DFT results

Cs2AgI in #63 / r2SCAN+rVV10 / imaginary dielectric function ε_2 (interband only) at 0.5 eV: 0.26 / imaginary dielectric function ε_2 (interband only) at 0.75 eV: 6.1 / imaginary dielectric function ε_2 (interband only) at 1 eV: 5.4 / imaginary dielectric function ε_2 (interband only) at 1.25 eV: 4.4 / imaginary dielectric function ε_2 (interband only) at 1.5 eV: 5.7 / imaginary dielectric function ε_2 (interband only) at 2 eV: 2.8
Ce2WMoN6 in #14 / DFT-r2SCAN / imaginary dielectric function ε_2 (interband only) at 3 eV: 11 / imaginary dielectric function ε_2 (interband only) at 5 eV: 7.1